DFT results

crystal & case & theory & remark & width of a shear domain wall (Frenkel-Kontorova model) [nm] \\
\hline
Ga2SeTe (GaSe structure) bilayer, layers ordered Se-Ga-Ga-Te then Te-Ga-Ga-Se going up, under AbbA BccB → AbbA CaaC sliding & stacking listed bottom to top, anions in uppercase & r2SCAN+rVV10 & this method missed its lab check & 4.36 \\
parallel GaSe homobilayer undergoing a sliding-induced stacking transition from AbbA BccB to AbbA CaaC & 1 GPa out-of-plane compression, bottom-to-top site notation, anions capitalized & DFT-LDA & the same calculation in r2SCAN+rVV10 missed its lab check & 3.27 \\
Ga2SSe (GaSe structure) bilayer, layers ordered S-Ga-Ga-Se then Se-Ga-Ga-S going up, under AbbA BccB → AbbA CaaC sliding & stacking listed bottom to top, anions in uppercase & rev-vdW-DF2 & the same calculation in r2SCAN+rVV10 missed its lab check; sensitive to the choice of valence shells & 4.45 \\
WSSe homobilayer with atomic sequence Se-W-S-S-W-Se from the bottom, on the sliding pathway from AbA BcB to AbA CaC & anion sites in capitals, lowest plane first, at a biaxial strain of -4% & DFT-LDA & the same calculation in r2SCAN+rVV10 missed its lab check & 4.46 \\
bilayer of H-WSTe (Te-W-S from the bottom) on H-WSTe (S-W-Te from the bottom) sliding from AbA BcB to AbA CaC stacking & stacking listed bottom to top, anions in uppercase & rev-vdW-DF2 & the same calculation in r2SCAN+rVV10 missed its lab check; sensitive to the choice of valence shells & 4.35 \\